Calculated properties

| compound | theory | bulk over shear modulus | longitudinal sound speed [km/s] | transverse sound speed [km/s] | mean sound speed [km/s] | Debye temperature [K] | minimum lattice thermal conductivity [W/(m K)] |
|---|---|---|---|---|---|---|---|
| praseodymium orthoferrite (PrFeO3) | r²SCAN+U | 2.13 | 6.60 | 3.55 | 3.96 | 514 | 1.4 |